Q: What does HSE give for a Si vacancy paired with substitutional P on the Si site (V_Si–P_Si) in 4H-SiC (on the hexagonal site of Si and the quasi-cubic site of Si, net spin 3 μB at charge 0 and 2 μB at charge -1, in a metastable form at charge 0) (remark: such values missed their lab check)?
A: The spectral width of the emission at T = 0 K (e⁻ capture, initial q = 0) is 0.34 eV and the emission FWHM at 0 K for hole capture in charge state -1 is 0.35 eV.